Simulation summary

Crystal, Space group, System, Theory, Remark, Result
W_Ta defect 3.3 Å beneath the Si-terminated (10-12) surface of TaSi2, -, -, BEEF-vdW on rescaled rev-vdW-DF2 geometries, the same calculation in rev-vdW-DF2 missed its lab check on pure metals, "substitution energy (W taken from solid W, Ta returned to solid Ta) 0.55 eV; segregation energy (from the like site 4.2 Å deep, negative if this site is favored) -0.02 eV"
Ga–O bond rupture by aqueous HF attack on gallium silicate modeled as the [Ga(OH)3–OSi(OH)3]⁻ cluster, -, "3 additional explicit H₂O, etchant at 1 mol L⁻¹, path starting with binding of the new group at the metal center", ωB97M-V/C-PCM//B3LYP-D4, "this method missed its lab check; includes the metal's uptake of water; the metal may hold too few waters; forms with a further bridge, which can be much lower, were left out", "Gibbs energy of the reactant complex relative to the separated reactants (25 °C) -11.7 kJ/mol; Gibbs energy of the first transition state relative to the separated reactants (Ga-F forms, 25 °C) 18.8 kJ/mol; Gibbs energy of the first intermediate relative to the separated reactants (with the bond whole and a new group other than water on the metal, 25 °C) -35.3 kJ/mol; Gibbs energy of the second transition state relative to the separated reactants (2 H transfers, 25 °C) 20.0 kJ/mol; Gibbs energy of the second intermediate relative to the separated reactants (with the bond whole and a new group other than water on the metal, 25 °C) -11.3 kJ/mol; Gibbs energy of the product complex relative to the separated reactants (25 °C) -17.9 kJ/mol"
Sn_Ga in free-standing monolayer GaSe, -, -, dielectric-dependent range-separated hybrid r2SCAN, such values missed their lab check, transition level above valence band (+1/0) 2.26 eV; transition level below conduction band (+1/0) 1.48 eV; transition level relative to the vacuum level (+1/0) -4.53 eV; transition level above valence band (0/-1) 2.80 eV; transition level below conduction band (0/-1) 0.94 eV; transition level relative to the vacuum level (0/-1) -4.00 eV
"initially bare W(110), then modified (added F: 7.1 per nm²)", -, "recoil ejection of F from the surface, kick along the outward normal to the F atom, which has 2 F-W bonds to the surface and is outermost, 0.85 nm² cell at 0 K", r2SCAN molecular dynamics, this method missed its lab check on differences between elements' cohesive energies, threshold recoil energy 5.34 eV; ratio of the threshold recoil energy to the frozen-atom removal energy 1.01
MeSH adsorbed on α-quartz SiO2(0001) with 9.7 geminal silanols per nm², -, "undissociated, 0.70 molecules/nm²", r2SCAN+rVV10, -, deformation energy of the surface 0.24 eV; deformation energy of the adsorbate 0.00 eV; interaction energy of the deformed adsorbate and surface -0.62 eV; nonlocal dispersion term of the adsorption energy -0.16 eV; zero-point energy change on adsorption 0.05 eV; highest harmonic wavenumber of the adsorbate 3150 cm-1
single Cu_ad on Si(111) with all top-layer Si atoms singly H-terminated, -, -, transition-state theory on r2SCAN+rVV10, "this method missed its lab check on barriers; the adatom is metastable, as it's lower once it enters or rearranges the surface; only a scale, as the barrier is under 3 kT", rate per path of hopping in the easiest direction (100 °C) 1.9e+11 s⁻¹; rate per path of hopping in the easiest direction (250 °C) 4.1e+11 s⁻¹; rate per path of hopping in the easiest direction (400 °C) 6.4e+11 s⁻¹
amorphous Si3N4 surface with 4.3 NH2 nm⁻² and 4.3 NH nm⁻², -, "reaction N-H* + HfCp(NMe2)3 → N-Hf(C5H5)(NMe2)2* + HNMe2 (HfCp(NMe2)3 = (cyclopentadienyl)tris(dimethylamido)hafnium) at a full inhibitor layer of methanesulfonic acid (bound by MeSO3H + NH2* → CH3SO3* + NH3; 3.4 per nm²), 1.16 nm² surface unit cell", HSE06-D3(BJ)//r2SCAN+rVV10, "not checked against measurements; a spectator ligand has slipped on or left its metal; from a constrained structure, not a true saddle; its edge-sharing tetrahedra may be unusually reactive; one patch of a glass that a learned potential made; the slab has a lower form", "transition-state energy (relative to the separated reactants) 1.78 eV; activation barrier (from the adsorbed state) 2.65 eV; shift of the transition-state energy by the inhibitor (inhibited less uninhibited surface, each at its best site) 2.37 eV"
gaseous nBu, -, name: butyl radical, binary-encounter-Bethe (BEB) theory on Hartree-Fock orbitals with an ωB97M-V threshold, -, peak total electron-impact ionization cross section 10.9 Å²
amorphous Ga-Zn mixed oxide with a molar Ga-to-Zn ratio of 2:1, -, "Ga atom (bonded to 4 O; 3.56 Å from the defect) at an O vacancy holding one H (charge -1; as H on metal; the missing O was bonded to 3 Ga; nearest metals Ga at 1.4 Å, Ga at 1.6 Å, Ga at 2.2 Å, Ga at 3.4 Å and Zn at 3.4 Å)", LAK on r2SCAN geometries, "such values missed their lab check; a learned potential made the glass; metals trap two of the electrons, and in HSE06 such forms are almost never as stable as charge +1", quadrupole coupling C_Q of ⁷¹Ga -9.1 MHz
Cl2 adsorbed on the Ru(0001)(2×2)-O surface with O in hcp hollows at 1/4 ML, -, "coverage 0.99 per nm², reacted: split into 2 × Cl (on Ru), 1 Cl-Cl bond opened", r2SCAN+rVV10, not checked against measurements; other products may be lower, reactive adsorption energy from the gas (negative if exothermic) -4.58 eV
CoSi2, Fm-3m, "neutral Co vacancy, rich limits set by the pure elements or spontaneous vacancies, ignoring other compounds", RPBE on r2SCAN geometries, not checked against measurements, formation energy (Co-rich) 2.05 eV; formation energy (Si-rich) 0.81 eV
B2H6 precursor or reactant on an unpassivated monoclinic HfO2(-111) surface, -, "coverage 0.76 per nm², reacted: 1 of its B on 1 O, 3 of its H on 1 Hf, 1 of its B on 1 Hf, rearranged, and in the adsorbate 1 B-H bond opened", RPBE-D3//r2SCAN+rVV10, not checked against measurements; other products may be lower, reactive adsorption energy from the gas (negative if exothermic) -1.41 eV